DFT results

With r2SCAN, we obtain for Ca2MnGaS5 (No. 36) a single-crystal elastic constant C11 of 128 GPa, a single-crystal elastic constant C12 of 30.8 GPa, a single-crystal elastic constant C13 of 26.6 GPa, a single-crystal elastic constant C22 of 68.1 GPa, a single-crystal elastic constant C23 of 40.2 GPa and a single-crystal elastic constant C33 of 75.2 GPa.
With r2SCAN, we obtain for Ti5Al2C3 (No. 166) a single-crystal elastic constant C11 of 356 GPa, a single-crystal elastic constant C12 of 73.2 GPa, a single-crystal elastic constant C13 of 67.0 GPa, a single-crystal elastic constant C33 of 307 GPa, a single-crystal elastic constant C44 of 124 GPa and a single-crystal elastic constant C14 of 0.1 GPa.
Calculations on La5Mg4In (No. 123) with r2SCAN yield a single-crystal elastic constant C11 of 47.9 GPa, a single-crystal elastic constant C12 of 32.2 GPa, a single-crystal elastic constant C13 of 30.0 GPa, a single-crystal elastic constant C33 of 40.8 GPa, a single-crystal elastic constant C44 of 34.9 GPa and a single-crystal elastic constant C66 of 38.1 GPa.
Calculations on BaMo2(P2O7)2 (No. 15) with r²SCAN+U yield a single-crystal elastic constant C46 of 11.3 GPa.
Calculations on YZrGe (P4/nmm) with r2SCAN yield a single-crystal elastic constant C11 of 136 GPa, a single-crystal elastic constant C12 of 73.4 GPa, a single-crystal elastic constant C13 of 46.5 GPa, a single-crystal elastic constant C33 of 178 GPa, a single-crystal elastic constant C44 of 54.0 GPa and a single-crystal elastic constant C66 of 46.5 GPa.
Calculations on MgCoNi (No. 38) with r2SCAN yield a single-crystal elastic constant C11 of 241 GPa, a single-crystal elastic constant C12 of 78.9 GPa, a single-crystal elastic constant C13 of 70.0 GPa, a single-crystal elastic constant C22 of 227 GPa, a single-crystal elastic constant C23 of 82.4 GPa and a single-crystal elastic constant C33 of 218 GPa.
Calculations on RuRh4Ga5 (No. 123) with r2SCAN yield a single-crystal elastic constant C11 of 334 GPa, a single-crystal elastic constant C12 of 157 GPa, a single-crystal elastic constant C13 of 149 GPa, a single-crystal elastic constant C33 of 345 GPa, a single-crystal elastic constant C44 of 86.6 GPa and a single-crystal elastic constant C66 of 90.4 GPa.
With r2SCAN, we obtain for alpha-Sm2Mo3O12 a single-crystal elastic constant C46 of -3.2 GPa.
Calculations on ordered In0.5Ga0.5N (No. 26) with r2SCAN yield a single-crystal elastic constant C44 of 72.0 GPa, a single-crystal elastic constant C55 of 67.9 GPa and a single-crystal elastic constant C66 of 71.2 GPa.
Calculations on Sn(NH3)2F4 (No. 14) with r²SCAN+rVV10 yield a single-crystal elastic constant C46 of -4.8 GPa.
Calculations on Cu3MnTe4 (No. 215) with r²SCAN+rVV10 yield a single-crystal elastic constant C11 of 54.2 GPa, a single-crystal elastic constant C12 of 32.7 GPa and a single-crystal elastic constant C44 of 18.9 GPa.
Calculations on Cu3Zn(OH)6Cl2 (R-3m) with r2SCAN yield a single-crystal elastic constant C11 of 106 GPa, a single-crystal elastic constant C12 of 48.4 GPa, a single-crystal elastic constant C13 of 62.9 GPa, a single-crystal elastic constant C33 of 106 GPa, a single-crystal elastic constant C44 of 32.3 GPa and a single-crystal elastic constant C14 of 15.4 GPa.
With r2SCAN, we obtain for Ag2MgInS4 (No. 82) a single-crystal elastic constant C16 of 0.4 GPa.
Calculations on Ti3AlB4 (Pmmm) with r2SCAN yield a single-crystal elastic constant C44 of 204 GPa, a single-crystal elastic constant C55 of 206 GPa and a single-crystal elastic constant C66 of 227 GPa.
With r2SCAN, we obtain for UPtGe (Imm2) a single-crystal elastic constant C11 of 221 GPa, a single-crystal elastic constant C12 of 87.2 GPa, a single-crystal elastic constant C13 of 109 GPa, a single-crystal elastic constant C22 of 141 GPa, a single-crystal elastic constant C23 of 77.6 GPa and a single-crystal elastic constant C33 of 220 GPa.
With r2SCAN, we obtain for Mg2Rh2In3 (No. 12) a single-crystal elastic constant C11 of 91.0 GPa, a single-crystal elastic constant C12 of 75.2 GPa, a single-crystal elastic constant C13 of 55.2 GPa, a single-crystal elastic constant C22 of 124 GPa, a single-crystal elastic constant C23 of 78.1 GPa and a single-crystal elastic constant C33 of 142 GPa.
Calculations on ScPd4Sn (C2/m) with r2SCAN yield a single-crystal elastic constant C46 of -10.1 GPa.
With r2SCAN, we obtain for Ti6In2N (No. 139) a single-crystal elastic constant C11 of 219 GPa, a single-crystal elastic constant C12 of 65.5 GPa, a single-crystal elastic constant C13 of 115 GPa, a single-crystal elastic constant C33 of 175 GPa, a single-crystal elastic constant C44 of 101 GPa and a single-crystal elastic constant C66 of 60.0 GPa.
Calculations on TbCrTeO6 (No. 163) with r²SCAN+U yield a single-crystal elastic constant C11 of 304 GPa, a single-crystal elastic constant C12 of 134 GPa, a single-crystal elastic constant C13 of 110 GPa, a single-crystal elastic constant C33 of 202 GPa, a single-crystal elastic constant C44 of 90.4 GPa and a single-crystal elastic constant C15 of 24.9 GPa.
With r2SCAN, we obtain for Sc5CrRu6 (Immm) a single-crystal elastic constant C44 of 58.3 GPa, a single-crystal elastic constant C55 of 93.4 GPa and a single-crystal elastic constant C66 of 59.4 GPa.
Calculations on ordered Rb0.5K0.5SbS2 (No. 5) with r²SCAN+rVV10 yield a single-crystal elastic constant C46 of 0.6 GPa.
Calculations on Y2Ru2Ge (No. 15) with r2SCAN yield a single-crystal elastic constant C44 of 38.0 GPa, a single-crystal elastic constant C55 of 45.0 GPa, a single-crystal elastic constant C66 of 51.1 GPa, a single-crystal elastic constant C15 of -28.8 GPa, a single-crystal elastic constant C25 of 8.7 GPa and a single-crystal elastic constant C35 of -5.4 GPa.
With r2SCAN, we obtain for Ba2In6Sn (No. 164) a single-crystal elastic constant C11 of 61.8 GPa, a single-crystal elastic constant C12 of 26.1 GPa, a single-crystal elastic constant C13 of 26.2 GPa, a single-crystal elastic constant C33 of 66.1 GPa, a single-crystal elastic constant C44 of 20.9 GPa and a single-crystal elastic constant C14 of -2.4 GPa.
Calculations on Ca2AgRuO6 (R3) with r2SCAN yield a single-crystal elastic constant C11 of 197 GPa, a single-crystal elastic constant C12 of 114 GPa, a single-crystal elastic constant C13 of 67.9 GPa, a single-crystal elastic constant C33 of 104 GPa, a single-crystal elastic constant C44 of 40.8 GPa and a single-crystal elastic constant C14 of 1.3 GPa.